LC-ωPBE-D3(BJ)/SMD//B3LYP-D4 gives the aqueous cleavage of the Si-O bond of SiF-O at a corner of the cage Si4O6, whose other corners bear H (a cluster model of SiO2) by acid hydrolysis with H3O⁺ (3 additional explicit water molecules, 1 M etchant, associative mechanism) (remark: this method missed its lab check; probably too high, as the hydronium must stay beside the bond) a Gibbs free energy of activation ΔG‡ at 25 °C for the greatest climb from the reactants or any previously reached minimum of 64.3 kJ/mol and a common logarithm of the transition-state theory (TST) rate per bond per second in 1 molar etchant at 25 °C of 1.5.
ωB97M-V/C-PCM//B3LYP-D4 gives the aqueous cleavage of the Si-N bond of Si(OH)3-NH2 (a cluster model of silicon nitride) by H3PO4 (1 further explicit water, etchant at 1 mol/L, associative path) (remark: this method missed its lab check; ωB97M-V's Si-N barriers are far below those from measured etch rates) a Gibbs free energy of activation ΔG‡ at 25 °C for the greatest climb from the reactants or any previously reached minimum of 17.7 kJ/mol and a common logarithm of the transition-state theory (TST) rate per bond per second in 1 molar etchant at 25 °C of 9.7.
r2SCAN-D4/SMD//B3LYP-D4 gives the aqueous cleavage of the Si-P bond of SiH2(OH)-PH2 (a cluster model of phosphorus-doped silicon) by HF (3 further explicit waters, etchant at 1 mol/L, an alternative to the lowest path found, associative path) (remark: this method missed its lab check) a Gibbs free energy of activation ΔG‡ at 25 °C for the greatest climb from the reactants or any previously reached minimum of 49.7 kJ/mol.
PBE0-D3(BJ)/SMD//B3LYP-D4 predicts that the aqueous cleavage of the Si-F bond of Si(OSiH3)3-F (a cluster model of fluorinated SiO2) by water (3 additional explicit water molecules, pure water, associative mechanism) (remark: this method missed its lab check) has a Gibbs free energy of activation ΔG‡ at 25 °C for the greatest climb from the reactants or any previously reached minimum of 65.5 kJ/mol and a log10 of the Eyring rate constant per bond (s⁻¹) in pure water at 25 °C of 1.3.
DLPNO-CCSD(T)/CBS//B3LYP-D4 plus ωB97M-V/SMD solvation predicts that the aqueous-phase reaction of HF with SiH2(OH)-SiH3 (Si cluster model) that breaks the Si-Si bond (3 additional explicit water molecules, 1 M etchant, associative mechanism) (remark: this method missed its lab check) has a Gibbs free energy of activation ΔG‡ at 25 °C for the greatest climb from the reactants or any previously reached minimum of 94.9 kJ/mol and a common logarithm of the transition-state theory (TST) rate per bond per second in 1 molar etchant at 25 °C of -3.8.
ωB97M-V/C-PCM//B3LYP-D4 gives Ge-Si bond breaking by HF2⁻(aq) in SiGe modeled as a GeH(OH)2-SiH3 cluster (extra explicit H2O: 3, etchant: 1 mol/L, pathway: direct, no adduct) (remark: this method missed its lab check; ωB97M-V's barriers for Ge and SiGe are far above those from measured etch rates) a Gibbs free energy of activation ΔG‡ at 25 °C for the greatest climb from the reactants or any previously reached minimum of 138.9 kJ/mol and a common logarithm of the transition-state theory (TST) rate per bond per second in 1 molar etchant at 25 °C of -11.5.
ωB97M-V/C-PCM//B3LYP-D4 gives the aqueous cleavage of the Si-O bond of Si(OSiH3)2(CH3)-OSiH3 (a cluster model of a low-k organosilicate) by OH⁻ (3 further explicit waters, etchant at 1 mol/L, associative path) (remark: this method missed its lab check) a Gibbs free energy of activation ΔG‡ at 25 °C for the greatest climb from the reactants or any previously reached minimum of 54.4 kJ/mol and a common logarithm of the transition-state theory (TST) rate per bond per second in 1 molar etchant at 25 °C of 3.3.
ωB97M-V/SMD//B3LYP-D4 predicts that the Ga-N bond-breaking step in wet etching by aqueous HF2⁻ (with GaN in alkali modeled as the [Ga(OH)3-NH2]⁻ cluster) (pathway with the entering group first bound to the metal, at 1 M etchant with 3 more explicit waters) (remark: this method missed its lab check; continuum solvation is poor at so high a charge; the metal has fewer neighbors than in many solids, so may react far more easily than its film; the metal may hold too few waters; ωB97M-V's barriers on metals are below measured ones) has a Gibbs free energy of activation ΔG‡ at 25 °C for the greatest climb from the reactants or any previously reached minimum of 15.9 kJ/mol and a common logarithm of the transition-state theory (TST) rate per bond per second in 1 molar etchant at 25 °C of 10.0.
ωB97M-V/SMD//B3LYP-D4 gives Si-O bond breaking by HF2⁻(aq) in SiO2 modeled as a Si(OH)3-OSiH3 cluster (1 further explicit water, etchant at 1 mol/L, associative path) (remark: this method missed its lab check; with so few waters the separated reactants lie too high, so the etchant seems too reactive) a Gibbs free energy of activation ΔG‡ at 25 °C for the greatest climb from the reactants or any previously reached minimum of 38.4 kJ/mol, a common logarithm of the transition-state theory (TST) rate per bond per second in 1 molar etchant at 25 °C of 6.1 and a log k2 (Eyring, per bond, k2 in M⁻¹ s⁻¹, 25 °C, infinite dilution) of 6.1.
LC-ωPBE-D3(BJ)/SMD//B3LYP-D4 gives the aqueous cleavage of the Si-O bond of Si(OH)F2-OSiH3 (a cluster model of SiO2) by NH3 (3 further explicit waters, etchant at 1 mol/L, associative path) (remark: this method missed its lab check) an overall free-energy barrier ΔG‡ (25 °C, largest climb from the reactants or any earlier minimum, even an off-pathway one) of 73.5 kJ/mol and a common logarithm of the transition-state theory (TST) rate per bond per second in 1 molar etchant at 25 °C of -0.1.
r2SCAN-D4/SMD//B3LYP-D4 gives Si-H bond oxidation by aqueous HO2⁻ (SiGe cluster model SiH(GeH3)2-H) (reactants plus 3 explicit H2O, etchant conc. 1 M, multistep oxidative route) (remark: this method missed its lab check) a Gibbs free energy of activation ΔG‡ at 25 °C for the greatest climb from the reactants or any previously reached minimum of 40.4 kJ/mol and a common logarithm of the transition-state theory (TST) rate per bond per second in 1 molar etchant at 25 °C of 5.7.
PBE0-D3(BJ)/SMD//B3LYP-D4 gives the aqueous reaction of OH⁻ with the borosilicate glass model cluster Si(OH)3-OB(OH)3⁻ to break the Si-O bond (extra explicit waters: 3, etchant: 1 M, mechanism: associative, path: alternative to the lowest found) (remark: this method missed its lab check; continuum solvation is poor at so high a charge) a Gibbs free energy of activation ΔG‡ at 25 °C for the greatest climb from the reactants or any previously reached minimum of 72.0 kJ/mol.